Simulation summary

BaAl2Se4 in P4/nbm, tetragonal was studied in r²SCAN+rVV10 shifted to the HSE06 gap, where its long-wavelength refractive index equals 2.22, its high-frequency dielectric constant equals 4.92, its refractive index at 589 nm equals 2.30, its Δn(λ → ∞) equals 0.069, its Δn at 589 nm equals 0.079 and its constringence equals 20.

NaPrSe2 in R-3m, rhombohedral was studied in HSE (remark: 4f levels left out), where its computed bandgap energy equals 2.49 eV.

BaZn2SnBi in P4/nmm was studied in r²SCAN+rVV10, where its electric field gradient V_zz at Bi equals -53.7 ×10²¹ V/m², its quadrupole asymmetry parameter for bismuth equals 0.00, its Bi quadrupolar coupling constant C_Q (absolute value) equals 548 MHz and its highest ν_NQR(Bi) equals 91.3 MHz.

RuOF2 in P21, monoclinic was studied in HSE, where its computed smallest valence-to-conduction band separation at the same k-point equals 1.75 eV.

Zr6B2CS3 in C2/m, monoclinic was studied in r²SCAN, where its R(450 nm) equals 42 %, its R(550 nm) equals 38 %, its R(633 nm) equals 37 % and its R(650 nm) equals 36 %.

Within r²SCAN, KHgZnF6 in P-31c, trigonal is found to have a g(E_F) of 0.49 per eV per atom.

Fr2RbVF6 in R-3m was studied in r²SCAN+U, where its electric field gradient V_zz at V equals 8.51 ×10²¹ V/m², its quadrupole asymmetry parameter for vanadium equals 0.00, its V quadrupolar coupling constant C_Q (absolute value) equals 10.7 MHz, its highest ν_NQR(V) equals 2.29 MHz, its electric field gradient V_zz at F equals 5.12 ×10²¹ V/m² and its quadrupole asymmetry parameter for fluorine equals 0.37.

Within r²SCAN, lithium ytterbium sulfide in R-3m, rhombohedral is found to have an electric field gradient V_zz at Li of 0.02 ×10²¹ V/m², an electric field gradient V_zz at S of 1.68 ×10²¹ V/m², a quadrupole asymmetry parameter for sulfur of 0.08, a S quadrupolar coupling constant C_Q (absolute value) of 2.81 MHz and a highest ν_NQR(S) of 1.41 MHz.

Within r²SCAN+U, BaNbV2O8 in P-3m1, trigonal is found to have a cell volume per atom of 16.2 Å³/atom.

Y2Co2Ga3 in C2/m, monoclinic was studied in r²SCAN, where its single-crystal elastic constant C11 equals 117 GPa, its single-crystal elastic constant C12 equals 71.0 GPa, its single-crystal elastic constant C13 equals 53.8 GPa, its single-crystal elastic constant C22 equals 152 GPa, its single-crystal elastic constant C23 equals 74.6 GPa and its single-crystal elastic constant C33 equals 158 GPa.

Within r²SCAN, AcRuAsH in P4/nmm, tetragonal is found to have an actinium 6d occupation number per atom of 2.0, an actinium 5f occupation number per atom of 0.4, an E_F-referenced center of mass of the occupied Ac 5f partial DOS of -3.22 eV, a ruthenium 4d occupation number per atom of 7.4, an E_F-referenced center of mass of the occupied Ru 4d partial DOS of -2.57 eV and an arsenic 4s occupation number per atom of 1.4.

Tl2U3O8(IO3)4 in P-1 was studied in r²SCAN shifted to the HSE06 gap with spin–orbit coupling, where its threshold energy for direct absorption of 1 per micrometer equals 3.39 eV, its computed energy difference ΔE (absorption onset minus band gap) equals 0.10 eV, its threshold energy for direct absorption of 10 per micrometer equals 4.19 eV, its direct absorption coefficient at 589 nm equals 0.00 per μm and its ideal solar cell efficiency for a 0.5 μm thick absorber with direct absorption only equals 1.7 %.